First-principles data

| formula | space group | case | measured | theory | remark | result |
|---|---|---|---|---|---|---|
| Pd2Ni2SiGe3 | Pm | -2% biaxial strain in the (001) plane | - | SevenNet-0 (machine-learned potential) | - | volume 14.6 Å³ per atom |
| monoclinic Fe3Ni2 | C2/m, monoclinic | - | Fe0.6Ni0.4 (alloy, Fm-3m): saturation moment per atom = 1.82 μB | WC | - | magnetic moment 1.73 μB per atom |
| orthorhombic Hf3O8Sn | Pmm2, orthorhombic | - | - | LDA | - | formation energy -3.46 eV per atom |
| monoclinic C2Ge2HfSi3 | Cm, monoclinic | - | - | PBEsol | - | formation energy -0.01 eV per atom |
| AsBi2SbSe3Te3 | - | freestanding sheet | - | HSEsol | - | calculated smallest direct gap 1.325 eV |
| orthorhombic O5SnW | Pmma, orthorhombic | biaxial ε∥ = -1.6%, (001) plane | - | rev-vdW-DF2 | - | density of states within about 0.4 eV of the Fermi level 0.146 states/eV per atom; mean in-plane stress, positive in tension -3.329 GPa |
| tantalum(IV) selenide (TaSe2) | - | freestanding sheet | - | PBE | - | work function 5.37 eV |
| orthorhombic FeKO3Sr | Cmce, orthorhombic | - | - | PBE+U | - | magnetic moment 0.00 μB per atom |
| CaCdCl4 | P2/m | - | - | PBE+D4 | - | lowest optical phonon at the zone centre (negative if imaginary) 51.61 cm⁻¹ |
| zinc-blende GaAs | F-43m | +2% biaxial strain in the (110) plane | unstrained GaAs (F-43m): hole mass = 0.45 m_e (valence band mass) | TASK | - | hole mass (harmonic mean over directions) 0.142 m_e |
| monoclinic lithium tellurite (Li2TeO3) | C2/c, monoclinic | biaxial ε∥ = -2.4%, (001) plane | - | PBE+D3(BJ) | - | calculated band gap 3.27 eV |
| tetragonal ordered Cd0.5Zn0.5S | P-4m2, tetragonal | -1.5% uniaxial deformation along [100] | - | Stillinger-Weber (force field) | without LO-TO splitting | highest zone-center phonon 454 cm⁻¹ |